Q: What does GGA-PBE give for rhombohedral GeSiC₂ (space group R3m, No. 160)?
A: The a-axis lattice constant is 3.172 Å, the cell parameter along the c axis is 16.26 Å, the density is 4.384 g/cm3 and the mean nearest-neighbour (NN) spacing is 1.777 Å.

Q: What does GGA-PBEsol give for trigonal Ti₂TaCu₃ (space group P3m1, No. 156) (P = 15 GPa)?
A: The a-axis lattice constant is 2.635 Å, the cell parameter along the c axis is 13.06 Å, the density is 9.885 g/cm3 and the mean nearest-neighbour (NN) spacing is 2.573 Å.